Task: estimate the DFT-HSE06 result for a silicon dangling bond (three carbon neighbors) with added chlorine near the interface between SiO₂ and the polar faces of 4H-SiC (model 3) (depth 0.7 Å in the 4H-SiC, SiO₂ on Si-face (0001), interface 1) (remark: one site in one model; its depth differs with its charge).
Answer: spin-only total magnetic moment of the supercell, charge state 0 0.00 Bohr magnetons, nearest-neighbour distance of the Cl atom (Cl–Si), q = 0 2.063 Å and intrinsic atomic orbital (IAO) partial charge of Cl in charge state 0 -0.27 e